{"formula": "ScMnSi", "sg": "P4/nmm", "xc": "r2SCAN meta-GGA", "mass density [g/cm³]": 4.24, "E_coh per atom [eV atom⁻¹]": 4.62, "electronic density of states at the Fermi level N(EF) [per eV per atom]": 0.693, "experiment": "ScMnSi (Fe2P type, P-62m): density = 4.44 g/cm³ (X-ray density, X-ray diffraction)"}
{"formula": "Nb3InBi", "sg": "I4mm", "xc": "r2SCAN+rVV10", "mass density [g/cm³]": 10.06, "energy above the lowest-energy combination of other phases [meV atom⁻¹]": 193, "E_coh per atom [eV atom⁻¹]": 5.00, "electronic density of states at the Fermi level N(EF) [per eV per atom]": 0.59}
{"formula": "MgNiAl5", "sg": "P2/m", "xc": "r2SCAN meta-GGA", "mass density [g/cm³]": 3.20, "energy above the lowest-energy combination of other phases [meV atom⁻¹]": 20, "E_coh per atom [eV atom⁻¹]": 3.70, "electronic density of states at the Fermi level N(EF) [per eV per atom]": 0.27}
{"formula": "Ni₂W₂O₉", "sg": "Cmc2₁, #36", "xc": "r2SCAN+U", "mass density [g/cm³]": 5.93, "energy above the lowest-energy combination of other phases [meV atom⁻¹]": 222}
{"formula": "Ta₂VNi₆Ga₃", "sg": "P6₃/mmc, #194", "xc": "r2SCAN meta-GGA", "mass density [g/cm³]": 10.36, "energy above the lowest-energy combination of other phases [meV atom⁻¹]": 21, "E_coh per atom [eV atom⁻¹]": 5.11, "electronic density of states at the Fermi level N(EF) [per eV per atom]": 0.58}
{"formula": "CoAl₂Se₄", "sg": "Fd-3m, #227", "xc": "r2SCAN+rVV10", "mass density [g/cm³]": 4.93, "energy above the lowest-energy combination of other phases [meV atom⁻¹]": 13, "E_coh per atom [eV atom⁻¹]": 4.11}
{"formula": "Co₂VSi", "sg": "P6₃/mmc, #194", "xc": "r2SCAN meta-GGA", "mass density [g/cm³]": 7.09, "energy above the lowest-energy combination of other phases [meV atom⁻¹]": 139, "E_coh per atom [eV atom⁻¹]": 5.02, "electronic density of states at the Fermi level N(EF) [per eV per atom]": 0.55}
{"formula": "Au2GeMoO6", "sg": "P3", "xc": "r2SCAN meta-GGA", "mass density [g/cm³]": 8.65, "energy above the lowest-energy combination of other phases [meV atom⁻¹]": 121, "E_coh per atom [eV atom⁻¹]": 4.62, "electronic density of states at the Fermi level N(EF) [per eV per atom]": 0.17}
{"formula": "B₅AsN₄", "sg": "P2₁, #4", "xc": "r2SCAN+rVV10", "mass density [g/cm³]": 3.16, "energy above the lowest-energy combination of other phases [meV atom⁻¹]": 186, "E_coh per atom [eV atom⁻¹]": 6.34}
{"formula": "HfMoRu", "sg": "Pnma, #62", "xc": "r2SCAN meta-GGA", "mass density [g/cm³]": 11.72, "energy above the lowest-energy combination of other phases [meV atom⁻¹]": 438, "E_coh per atom [eV atom⁻¹]": 6.23, "electronic density of states at the Fermi level N(EF) [per eV per atom]": 0.81}
{"formula": "Sc₇N", "sg": "P2₁, #4", "xc": "r2SCAN meta-GGA", "mass density [g/cm³]": 3.15, "energy above the lowest-energy combination of other phases [meV atom⁻¹]": 52, "E_coh per atom [eV atom⁻¹]": 4.62, "electronic density of states at the Fermi level N(EF) [per eV per atom]": 0.58}
{"formula": "Co₃Rh₈Ga₅", "sg": "Pm-3m, #221", "xc": "r2SCAN meta-GGA", "mass density [g/cm³]": 10.58, "energy above the lowest-energy combination of other phases [meV atom⁻¹]": 7, "E_coh per atom [eV atom⁻¹]": 4.97, "electronic density of states at the Fermi level N(EF) [per eV per atom]": 0.53}
{"formula": "Mg3Au2Al5", "sg": "C2/m", "xc": "r2SCAN meta-GGA", "mass density [g/cm³]": 5.43, "energy above the lowest-energy combination of other phases [meV atom⁻¹]": 113, "E_coh per atom [eV atom⁻¹]": 3.21, "electronic density of states at the Fermi level N(EF) [per eV per atom]": 0.34}
{"formula": "Rh(BF4)F2", "sg": "P21/m", "xc": "r2SCAN meta-GGA", "mass density [g/cm³]": 3.44, "energy above the lowest-energy combination of other phases [meV atom⁻¹]": 50, "E_coh per atom [eV atom⁻¹]": 4.47}
{"formula": "GdNbSiN4", "sg": "Pna21", "xc": "r2SCAN meta-GGA", "mass density [g/cm³]": 5.48, "energy above the lowest-energy combination of other phases [meV atom⁻¹]": 95, "E_coh per atom [eV atom⁻¹]": 6.23}
{"formula": "V₃MoAl₂C₂", "sg": "P6₃/mmc, #194", "xc": "r2SCAN meta-GGA", "mass density [g/cm³]": 5.56, "energy above the lowest-energy combination of other phases [meV atom⁻¹]": 57, "E_coh per atom [eV atom⁻¹]": 5.75, "electronic density of states at the Fermi level N(EF) [per eV per atom]": 0.48}
{"formula": "Fe4CoPd6Pt7", "sg": "Pmm2", "xc": "r2SCAN meta-GGA", "mass density [g/cm³]": 14.67, "energy above the lowest-energy combination of other phases [meV atom⁻¹]": 10, "E_coh per atom [eV atom⁻¹]": 5.10, "electronic density of states at the Fermi level N(EF) [per eV per atom]": 0.57}
{"formula": "Zn₂VO(PO₄)₂", "sg": "I4cm, #108", "xc": "r2SCAN+U", "mass density [g/cm³]": 3.58, "energy above the lowest-energy combination of other phases [meV atom⁻¹]": 5}
{"formula": "Ga2GeO5", "sg": "P-1", "case": "no spin", "xc": "r2SCAN meta-GGA", "mass density [g/cm³]": 5.69, "E_coh per atom [eV atom⁻¹]": 4.84, "experiment": "Ga2GeO5 (Pnnm): density = 4.98 g/cm³"}
{"formula": "ordered Cs₀.₅Rb₀.₅Au", "sg": "R-3m, #166", "xc": "r2SCAN meta-GGA", "mass density [g/cm³]": 5.65, "energy above the lowest-energy combination of other phases [meV atom⁻¹]": 67, "E_coh per atom [eV atom⁻¹]": 2.34}
{"formula": "Sr₂IrSiSe₆", "sg": "P2₁, #4", "xc": "r2SCAN meta-GGA", "mass density [g/cm³]": 5.36, "energy above the lowest-energy combination of other phases [meV atom⁻¹]": 62, "E_coh per atom [eV atom⁻¹]": 4.25}
{"formula": "Mo₅NiP₂", "sg": "P4₂, #77", "xc": "r2SCAN+rVV10", "mass density [g/cm³]": 9.01, "energy above the lowest-energy combination of other phases [meV atom⁻¹]": 39, "E_coh per atom [eV atom⁻¹]": 5.62, "electronic density of states at the Fermi level N(EF) [per eV per atom]": 0.56}
{"formula": "ZnBeAlSi2BN6", "sg": "P1", "xc": "r2SCAN meta-GGA", "mass density [g/cm³]": 3.97, "energy above the lowest-energy combination of other phases [meV atom⁻¹]": 100, "E_coh per atom [eV atom⁻¹]": 5.62}
{"formula": "ZrMo₂O₇", "sg": "Cmmm, #65", "xc": "r2SCAN+rVV10", "mass density [g/cm³]": 5.10, "energy above the lowest-energy combination of other phases [meV atom⁻¹]": 222, "E_coh per atom [eV atom⁻¹]": 6.20, "electronic density of states at the Fermi level N(EF) [per eV per atom]": 0.24}
{"formula": "Ta₃B", "sg": "Cmcm, #63", "xc": "r2SCAN meta-GGA", "mass density [g/cm³]": 15.65, "energy above the lowest-energy combination of other phases [meV atom⁻¹]": 27, "E_coh per atom [eV atom⁻¹]": 7.96, "electronic density of states at the Fermi level N(EF) [per eV per atom]": 0.67}
{"formula": "Mn₃CoAlGe", "sg": "P4mm, #99", "xc": "r2SCAN meta-GGA", "mass density [g/cm³]": 6.49, "energy above the lowest-energy combination of other phases [meV atom⁻¹]": 105, "E_coh per atom [eV atom⁻¹]": 3.83, "electronic density of states at the Fermi level N(EF) [per eV per atom]": 0.39}
{"formula": "Zr₂PtSb₄", "sg": "P2₁/m, #11", "xc": "r2SCAN+rVV10", "mass density [g/cm³]": 9.03, "energy above the lowest-energy combination of other phases [meV atom⁻¹]": 94, "electronic density of states at the Fermi level N(EF) [per eV per atom]": 0.39}
{"formula": "CaAl₄As₄S", "sg": "Amm2, #38", "xc": "r2SCAN meta-GGA", "mass density [g/cm³]": 3.46, "energy above the lowest-energy combination of other phases [meV atom⁻¹]": 87, "E_coh per atom [eV atom⁻¹]": 3.99}
{"formula": "MnS2", "sg": "Fd-3m", "xc": "r2SCAN+rVV10", "mass density [g/cm³]": 3.63, "energy above the lowest-energy combination of other phases [meV atom⁻¹]": 6, "E_coh per atom [eV atom⁻¹]": 4.00, "electronic density of states at the Fermi level N(EF) [per eV per atom]": 0.04, "experiment": "MnS2 (Pa-3): density = 3.46 g/cm³"}
{"formula": "ErH₂Cl", "sg": "P6/mmm, #191", "case": "spin-restricted", "xc": "r2SCAN+rVV10", "mass density [g/cm³]": 5.35}
{"formula": "SrZnAl2S5", "sg": "P21212", "xc": "r2SCAN meta-GGA", "mass density [g/cm³]": 2.96, "energy above the lowest-energy combination of other phases [meV atom⁻¹]": 64, "E_coh per atom [eV atom⁻¹]": 4.28}
{"formula": "GdZrO₄", "sg": "P2₁/c, #14", "xc": "r2SCAN meta-GGA", "mass density [g/cm³]": 7.06, "energy above the lowest-energy combination of other phases [meV atom⁻¹]": 180, "E_coh per atom [eV atom⁻¹]": 6.79}